Computed values

optB88-vdW//r²SCAN+rVV10 run on methylated amorphous SiO2 as a model for SiOCH, with 2.8 Si–CH3 nm⁻² and 1.4 OH nm⁻², dicobalt hexacarbonyl tert-butylacetylene adsorbed, 1.45 nm² cell (remark: not checked against measurements; one patch of a glass that a learned potential made; the slab may have a lower form) finished: E_ads of the molecule (negative = bound) = -0.97 eV